r2SCAN+rVV10 predicts that a 5-atom Ir cluster on CH3-terminated Si(111), with one CH3 per top-layer Si atom (energetically best mounded or standing shape) has a minimum Ir–Ir distance within the cluster of 2.35 Å, a nearest-neighbor distance to a surface H atom of 1.81 Å, a Σq_Bader over the cluster atoms of -0.07 e, a cluster net spin magnetic moment from Hirshfeld analysis of 4.7 Bohr magnetons and a cluster adhesion energy referenced to the unrelaxed gas-phase cluster in its supported shape (positive means bound) of 1.70 eV.

r2SCAN predicts that an In atom (neighbours O at 2.04, 2.06, 2.10, 2.25 and 2.41 Å; nearest metal Ga at 3.29 Å) in InGaZnO4 (amorphous, quench rate = 270 K/ps) (defect-free quenched configuration #6) (remark: not checked against measurements; a learned potential made the glass) has an In 1s binding energy shift without final-state effects, relative to the In average in the defect-free film of -0.04 eV.

LDA predicts that polar orthorhombic (Pca21) Hf0.5Zr0.5O2 with Y on 6.25% of the cation sites, Ce on 3.12% of the cation sites and compensating vacancies on 1.56% of the O sites (stress-free, one quasi-random Zr15Hf14Y2CeO63 cell, single domain, axis 1 the long one and 3 along the polarization as counted from fluorite) (remark: not checked against measurements) has a d33 of -3.0 pm/V, a d31 of 0.5 pm/V, a d32 of -3.0 pm/V, a d15 of -0.4 pm/V, a d24 of 9.1 pm/V and an effective d33,f of a film clamped by its substrate, along c of -3.93 pm/V.

B3LYP-D4/C-PCM gives the first transition state (TS1) of aqueous Si–N bond cleavage by H2O, assisted by H3PO4, in the Si(OH)3-NH2 cluster model of silicon nitride (3 further explicit waters, etchant at 1 mol/L, associative path; at this point: Si-O forms) an interatomic distance r(Si-N) for the bond to the departing group of 1.835 Å, an abs(ν_imag) of 68 1/cm, a length of the forming Si–O bond of 2.814 Å and an entering group–reaction centre–leaving group angle of 172 deg.

r2SCAN + Kubo-Greenwood on PBEsol geometries predicts that randomly placed interstitial H atoms in Ti (space group P63/mmc) (3.1 per 100 lattice sites, atoms at rest, averaged over directions) (remark: not checked against measurements; the extrapolation to zero broadening is over 20% unsure; unreliable and perhaps mostly an artifact, as the method gives even the perfect crystal a sizable resistivity) has a residual electrical resistivity of 14.6 μΩ cm and a concentration-normalised residual resistivity of the defects of 4.7 μΩ cm per % of sites.

r2SCAN ΔSCF predicts that an O atom (neighbours Zn at 1.90 Å (which has 4 O), Zn at 1.95 Å (3 O), Zn at 2.03 Å (5 O), Zn at 2.06 Å (5 O); 3.19 Å from the defect) at an O vacancy holding one H (charge -1; as H on metal; the missing O was bonded to 1 In and 3 Zn; nearest metals Zn at 1.9 Å, Zn at 2.0 Å, Zn at 2.1 Å, In at 2.1 Å and Zn at 3.0 Å) in amorphous In-Zn-O with In:Zn = 1:3 (remark: not checked against measurements; a learned potential made the glass; it may ionize in a larger cell; metals trap two of the electrons, and in HSE06 such forms are almost never as stable as charge +1; without the cell's charged background, about 0.2 eV higher per unit of positive charge) has a ΔE_B(O 1s) with respect to the pristine-film O average of -0.90 eV.

B3LYP-D4/C-PCM predicts that the first intermediate in the aqueous cleavage of the Sn-O bond of Sn(OH)3-OGa(OH)2(H2O) (a cluster model of an oxide of In, Ga, Zn or Sn, such as IGZO or ITO) by H2O2 (keeping its O-O bond) (3 further explicit waters, etchant at 1 mol/L, a path on which the metal first binds the new group; at this point: with the bond whole and a new group other than water on the metal) has an interatomic distance r(Sn-O) for the bond to the departing group of 1.982 Å.

r2SCAN+rVV10 predicts that the reaction Si-F + HCl → Si-Cl + HF of one molecule with one Si-F bond in fluorine-doped silicate glass (SiOF) with 7 at% F (Si36F8O68 supercell) (one representative 1.57 Å bond, attacked Si coordinated by 1 F and 3 O, leaving F by 1 Si) (remark: the glass is a bond-switching model) has a zero-point shift in the energy of the molecular precursor state at the bond (free gas and empty glass as reference) of 0.03 eV, a transition-state ΔZPE with respect to the free molecule and the bare glass of -0.01 eV and a zero-point contribution to the reaction energy (referenced to the isolated molecule and the empty glass, by-product in the gas phase) of 0.04 eV.

HSE06+D3(BJ)//r2SCAN+rVV10 predicts that 6 W atoms clustered on an α-cristobalite SiO2(101) surface having 4.9 single surface hydroxyls (one OH per Si) per nm² (lowest total energy among the structures sampled, no cluster-surface reaction) (remark: the same calculation in r2SCAN+rVV10 missed its lab check; may include a change of the surface itself; rests on an intact structure that is metastable against reacting with the surface) has an average adatom–adatom binding energy per atom of the cluster, isolated-adatom reference (positive = attractive) of 4.17 eV, a cohesive energy per atom of the adsorbed cluster, including its bonding to the surface, vs. free atoms (positive = bound) of 4.56 eV and an energy required to break up into separate 4- and 2-atom clusters on the surface of 7.57 eV.

HSE06-D3(BJ)//r2SCAN+rVV10 predicts that the reaction O-H* + Hf(OtBu)4 → O-Hf(OtBu)3* + tBuOH (Hf(OtBu)4 = tetrakis(tert-butoxo)hafnium) at a full inhibitor layer of butanethiol (bound by BuSH + OH* → C4H9S* + H2O; 3.3 per nm²), less one molecule per cell, on amorphous HfO2 with 6.7 OH/nm² (A = 1.19 nm² per cell) (remark: not checked against measurements; an unconfirmed saddle; crowded by its periodic images; one patch of a glass that a learned potential made) has an E_TS − E_IS, with the adsorbed state as initial state (IS) of 0.42 eV.

DD-PBE0 predicts that one added water molecule (whole or as two hydroxyls) in amorphous In-Ga oxide (In:Ga = 1:2) (mean over sites beside voids, Fermi level at the conduction band minimum, against water vapour) (remark: a learned potential made the glass; not checked against measurements, and a related check on crystals missed; without dispersion) has a formation energy (charge 0, as two hydroxyls) of -0.81 eV and a formation energy (charge 0, as a whole molecule) of 0.00 eV.

ωB97M-V//ωB97X-D3(BJ) gives the gas-phase dissociation TiCl3(OSiMe3)⁻ → TiCl2(OSiMe3) + Cl⁻ (remark: not checked against measurements) an energy change on dissociation at 0 K of 2.76 eV.

ωB97M-V//ωB97X-D3(BJ) predicts that bond cleavage in gaseous TiH2Cl⁻ yielding TiH2⁻ and a neutral Cl atom (remark: not checked against measurements; a ground state's spin is unsure) has an energy change on dissociation at 0 K of 5.72 eV.

HSE06 on r2SCAN+rVV10 geometries predicts that Si-doped wurtzite GaN with Si on 18.8% of cation sites and charge-compensating vacancies on 6.25% of cation sites (unstressed, one Ga36Si9N48 SQS, +P to −P along the lowest unconstrained path located, 48 f.u. switched) (remark: not checked against measurements) has a ferroelectric switching barrier of 90.2 meV per formula unit.

r2SCAN+rVV10 gives tetragonal (P42/nmc) ZrO2 with Sc on 12.5% of the cation sites and F on 6.25% of the anion sites (stress-free, one quasi-random Zr28Sc4O60F4 cell) (remark: not checked against measurements) a Hill bulk modulus, B_H of 177 GPa and a Hill-averaged shear modulus of 61 GPa.

r2SCAN predicts that Cd on Si's site in 4H-SiC (space group P63mc) (4H polytype, hexagonal (h) Si site, charge -2) has an off-center displacement of Cd of 0.01 Å.

CCSD(T)//ωB97X-D3(BJ) gives dissociative electron attachment to gas-phase HfHF2 yielding H⁻ and HfF2 (remark: not checked against measurements; the spin-orbit correction may lower a closed shell slightly too much) a thermochemical threshold at 0 K of 2.08 eV.

r2SCAN gives O solute atom at an Te lattice site, coherent TB on (111), in zinc telluride (space group F-43m, cubic) (rotational twin, charge state 0) (remark: not checked against measurements) a segregation energy at the site closest to the fault plane (negative = bound) of -0.017 eV and a change in fault energy per 1% of sites, estimated for a dilute random solid solution of -0.3 mJ/m².

r2SCAN+rVV10 predicts that the etch reaction Ag(s) + HI(g) + PMe3(g) → AgI(PMe3)(g) + 0.5 H2(g) of bulk Ag crystal (space group Fm-3m) has an overall ΔE per removed atom of -0.45 eV.

r2SCAN+rVV10 gives one Ni atom on free-standing monolayer 1H-MoS2 with three empty S columns about one ring (at the transition state for passing through) a normal distance to the central plane of the 2D layer of 0.11 Å, a Bader partial charge of nickel of -0.49 e, a Hirshfeld magnetic moment of Ni of 0.14 Bohr magnetons, a total magnetic moment of 0 Bohr magnetons, a d_min(Ni–Mo) of 2.20 Å and a deformation energy of the sheet of 0.99 eV.

ωB97M-V//ωB97X-D3(BJ) gives gaseous SnH2Et2 (name: diethyldihydridotin) (remark: the ion is at best metastable) a H 1s AO contribution to the excess-electron MO (optimized anion) of 40 %, a Sn 5p AO contribution to the excess-electron MO (optimized anion) of 37 %, a Sn 5s AO contribution to the excess-electron MO (optimized anion) of 15 %, a portion of the geometry-optimised anion's extra-electron orbital falling outside the shells occupied in the free atoms of 7 % and a root-mean-square radius of the excess electron's orbital at the optimized anion geometry of 2.3 Å.

DD-PBE0 on r2SCAN geometries predicts that an extra Na atom in amorphous La2O3 (charge +1, mean over cells) (remark: not checked against measurements; a learned potential made the glass; a lower path may be missing) has an E_m for migration 10 Å away from the lowest-energy site of 2.74 eV.

detailed balance with unit sticking on RPBE//rev-vdW-DF2 gives the CH2CHCCH/Ru(10-15) adsorption system (remark: the same calculation in rev-vdW-DF2 missed its lab check on binding energies) a log10 of the rate constant for desorption in s⁻¹ at 200 °C of -10.7, a log10 of the rate constant for desorption in s⁻¹ at 300 °C of -5.6 and a log10 of the rate constant for desorption in s⁻¹ at 400 °C of -1.9.

PBEsol predicts that Zr-doped wurtzite Al0.75Sc0.25N with Zr on 12.5% of cation sites and charge-compensating vacancies on 4.17% of cation sites (unstressed, one Al28Sc12Zr6N48 SQS, uniform polarity inversion across the flat-layer hexagonal state) (remark: not checked against measurements) has a ferroelectric switching barrier of 50.7 meV per formula unit, a ΔE between final and initial polarization states, E_final − E_initial, with dopants kept on their original sites of 29.8 meV per formula unit and a half the switched polarization along c of 86.1 μC cm⁻².

HSE06 on r2SCAN+rVV10 geometries gives the α-PbO2-type polymorph of TiO2 with 2 substitutional Al (Ti site) and 1 O vacancy per 8 TiO2 units (a single unstressed quasi-random cell) (remark: the same calculation in r2SCAN+rVV10 missed its lab check; these methods wrongly put other TiO2 phases below rutile; the α-PbO2-type cell's phonons weren't tested) an E_rel (rutile reference) of 25.7 meV per formula unit.

PBE0-D3(BJ) on r2SCAN+rVV10 geometries gives the reaction Si-O + HF → Si-F + H-O of one molecule with one Si-O bond in Si27C18O45H54 model of organosilicate glass (SiCOH) with a methyl-to-silicon ratio of 2:3 (site selected as typical, Si–O distance 1.63 Å, first shell of 3 O and 1 C for the attacked Si and 2 Si for the leaving O, Si–O–Si = 148°) (remark: the glass is a bond-switching model) a calculated supercell bandgap at the Γ point prior to insertion of the molecule of 7.88 eV, a calculated zone-centre energy gap of the cell before the neighbouring molecule reacts of 7.91 eV and a calculated HOMO–LUMO gap of the product cell at Γ of 8.00 eV.

LAK on r2SCAN geometries predicts that an O atom (bonded to 4 In at 2.13 to 2.25 Å) in amorphous In-Ga-O with In:Ga = 2:1 (defect-free quenched configuration #2) (remark: such values missed their lab check; a learned potential made the glass) has a ¹⁷O NMR quadrupolar coupling parameter C_Q of -2.24 MHz.

harmonic transition-state theory on rev-vdW-DF2 gives Si2H6* dissociation to SiH3SiH2* + H* over the hexagonal MoSi2(10-11) surface with Si termination (remark: this method missed its lab check on barriers; a bond is so stretched that an adsorbate may be little more than its pieces; the saddle is mainly another motion than the bond's breaking) a log10 of the backward rate constant in site⁻¹ s⁻¹ at 300 °C and unit coverages of 2.1.

PBEsol gives a cluster of 3 Pt atoms on the clean β-Mo2N(001) surface (lowest total energy among the structures sampled, no cluster-surface reaction) (remark: the same calculation in r2SCAN+rVV10 missed its lab check; rests on an intact structure that is metastable against reacting with the surface; the flat form isn't level) an average adatom–adatom binding energy per atom of the cluster, isolated-adatom reference (positive = attractive) of -0.22 eV, an E_(N−1) + E_1 − E_N (adsorbed clusters and isolated adatom) of 0.92 eV and a formation energy per atom with respect to bulk metal of 0.21 eV.

rev-vdW-DF2 predicts that the loss of one O atom from adsorbed HCOOH to the W(110) surface, leaving CHOH* and O* has a stretched O-C bond length in the TS geometry (bond breaking) of 1.92 Å, a magnitude of the TS imaginary frequency with the slab atoms held fixed of 286 1/cm, a Q_ads^TS (Bader, net) of -1.16 e and a ZPE(TS) − ZPE(reactant state) of -0.05 eV.

r2SCAN-D4//ωB97X-D3(BJ) gives the reaction MoHF(g) + e⁻ → MoH⁺(g) + F(g) + 2e⁻ (remark: not checked against measurements) a thermochemical threshold at 0 K of 12.97 eV.

RPBE//rev-vdW-DF2 predicts that the reaction SiI3OC(CH3)(CHC(CH3)(O))* → acac* + SiI3* on Ru/Si-terminated CsCl-type RuSi(110) (acac: acetylacetonate) (remark: it probably has a faster way to split; only an estimate, as no saddle converged) has a transition-state level on the energy profile, with the gas-phase reactant as zero of 1.54 eV.